Simulation summary

DFT-HSE06 gives the (110) facet of CoPtNi₃ (I4mm, no. 107) (5.5 Å film) a computed band gap E_g of 0.0 eV.
DFT (LDA) gives a (001)-oriented film of VCuAl (about 8 Å thick, with Au for the outermost Cu) a computed band gap E_g of 0.0 eV.
DFT (LDA) gives the (110) facet of BeGeAs₂ (I-42d, no. 122) (15.3 Å film) a computed band gap E_g of 0.2 eV.
DFT-HSE06 gives the (11-20) facet of Nb₂VWC₃ (R3m, no. 160) (7.7 Å film) a computed band gap E_g of 0.0 eV.
DFT-HSE06 predicts that the (100) facet of MoNiSi (Pnma, no. 62) (8.9 Å film) has a computed band gap E_g of 0.0 eV.
HSE06+D3(BJ) gives Bi₂In₂Sb₂Te₉ (Cm, no. 8) a computed band gap E_g of 0.4 eV.
DFT-PBEsol gives TiRhCu₂ (I4/mmm, no. 139) a computed band gap E_g of 0.0 eV.
DFT-HSE06 predicts that the (11-20) facet of ZrNbAlC (P-6m2, no. 187) (6.3 Å film) has a computed band gap E_g of 0.0 eV.